Computed values

Cs₄H₄SeS₃ [Cm] by PBEsol (remark: doubtful: the cell and its end members may not have kept one structure) => energy of mixing ΔE_mix (reference states: CsHS and CsHSe, both in space group P21/m) 1.655 meV/atom